* monoclinic HfO2 (space group P21/c), Sc on Hf's site next to Sc on Hf's site, charge -1, spin 1/2, about C1 symmetry, nucleus: Hf with 7 O at 2.04 to 2.23 Å, 2.21 Å from the atom with the most spin: r2SCAN on HSE06 geometries (remark: this charge is never the stable one) local spin population from Voronoi analysis -0.012 electrons
* 4H-silicon carbide, defect pair of a Be atom occupying a Si lattice site and a B atom occupying a C lattice site, 4H polytype, charge 0, spin 1/2, on the hexagonal site of Si and the quasi-cubic site of C, about Cs symmetry, nucleus: Si with 4 C at 1.86 to 1.90 Å, 3.68 Å from the atom with the most spin, mean of 2 alike: DD-PBE0 on HSE06 geometries (remark: this charge is never the stable one; probably depends on the cell's size) local spin population from Voronoi analysis 0.002 electrons